Computed values

Within HSE06, tetragonal KScTe4 in #125 (in the KGdTe4 lattice) is found to have a theoretical band gap E_g of 0.45 eV.

triclinic C18H12N2S2 in #2 was studied in r2SCAN+D3(BJ), where its theoretical band gap E_g equals 0.56 eV.

monoclinic LaAlTeSe in #6 (uniaxial [010] strain of -2.25%, laterally clamped) was studied in HSE06, where its theoretical band gap E_g equals 0.61 eV.

Within LDA, trigonal VPtSe2Te2 in #156 is found to have a theoretical band gap E_g of 0.00 eV.